First-principles data

Task: estimate the BEEF-vdW result for the (1 0 0) facet of In4SnTe5 (indium tin telluride) in I4/mmm, no. 139 (8.8 Å film).
Answer: electronic DOS in a window of about ±0.2 eV centered on the Fermi energy 0.475 states/eV per atom

Q: What does BEEF-vdW give for intermetallic Zr3Au2Zn4(0 0 1) surface in C2/m, no. 12 (21.0 Å film)?
A: The electronic DOS in a window of about ±0.2 eV centered on the Fermi energy is 0.730 states/eV per atom.

Task: estimate the r²SCAN+SOC result for Heusler ScCu2Ga(1 1 0) surface (4.3 Å film).
Answer: electronic DOS in a window of about ±0.2 eV centered on the Fermi energy 0.452 states/eV per atom

Task: estimate the HSE06 result for intermetallic VW8(1 1 0) surface in I4/mmm, no. 139 (13.3 Å film) (remark: doubtful).
Answer: electronic DOS in a window of about ±0.2 eV centered on the Fermi energy 0.480 states/eV per atom

Task: estimate the BEEF-vdW result for the (0001) facet of Fe3As (iron arsenide) in P63/mmc, no. 194 (10.5 Å film).
Answer: electronic DOS in a window of about ±0.2 eV centered on the Fermi energy 0.667 states/eV per atom, spin polarization near E_F -17.94 % and highest spin magnetic moment among all atomic sites 2.643 Bohr magnetons

Q: What does PBEsol give for intermetallic HfAgZn(10-10) surface in P-62m, no. 189 (6.7 Å film)?
A: The electronic DOS in a window of about ±0.2 eV centered on the Fermi energy is 0.837 states/eV per atom.

Task: estimate the r²SCAN result for intermetallic V2W7(10-10) surface in P-3m1, no. 164 (7.6 Å film).
Answer: electronic DOS in a window of about ±0.2 eV centered on the Fermi energy 0.768 states/eV per atom

Task: estimate the PBEsol result for a (001) thin film of Ni3GeSi2 (about 8 Å thick ({101} on the underlying tetragonal axes)).
Answer: electronic DOS in a window of about ±0.2 eV centered on the Fermi energy 0.473 states/eV per atom